Calculated properties

rock-salt LiCl (Fm-3m), (001) surface, 7.7 Å film
functional: PW91
remark: doubtful: it includes the strain energy of another functional's geometry
surface energy per unit area: 0.1 J/m2

thortveitite-type In2Ge2O7 (C2/m), (110) surface, 10.6 Å film
functional: DFT-PBEsol
remark: doubtful: it includes the strain energy of another functional's geometry
surface energy per unit area: 1.0 J/m2

NaNCO (#160), (11-20) surface, slab thickness = 5.2 Å
functional: DFT (LDA)
surface energy per unit area: 0.3 J/m2

Fe2CoNi (Pmmm), (110) surface, 8.1 Å film
functional: DFT (LDA)
remark: doubtful: it includes the strain energy of another functional's geometry
surface energy per unit area: 3.1 J/m2

W<sub>2</sub>MoSi<sub>6</sub> (#12), (1 0 0) surface, slab thickness = 7.9 Å
functional: DFT-PBEsol
remark: doubtful: it includes the strain energy of another functional's geometry
surface energy per unit area: 2.8 J/m2

Ba<sub>2</sub>LaTaO<sub>6</sub> (#12), (0 1 0) surface, slab thickness = 12.1 Å
functional: DFT-PBE
remark: doubtful: it includes the strain energy of another functional's geometry
surface energy per unit area: 1.1 J/m2

TaW<sub>2</sub>N<sub>3</sub> (#187), (11-20) surface, slab thickness = 7.3 Å
functional: DFT-PBE
surface energy per unit area: 1.9 J/m2

CuPt-ordered GaInAs2 (R3m), (11-20) surface, 8.3 Å film
functional: MACE-MPA-0 (machine-learned potential)
surface energy per unit area: 0.4 J/m2